compound & symmetry & functional & remark & mixing energy relative to TiZrBi and TiZrSb in the I4/mmm structure [meV atom⁻¹] \\
\hline
Ti4Zr4BiSb3 & Amm2 & PET-OMat-S (machine-learned potential) & doubtful: the cell and its end members may not have kept one structure & 4.676 \\